Crystal & Space group & Functional & u_rms,∥c(Ca, 298 K) [angstrom] & u_rms of Ca perpendicular to c at 298 K [angstrom] & u_rms,∥c(Sc, 298 K) [angstrom] & u_rms of Sc perpendicular to c at 298 K [angstrom] & u_rms,∥c(Se, 298 K) [angstrom] & u_rms of Se perpendicular to c at 298 K [angstrom] \\
\hline
rhombohedral Ca₃Sc₂(SeO₃)₆ & R-3c & r2SCAN & 0.109 & 0.094 & 0.099 & 0.083 & 0.099 & 0.092 \\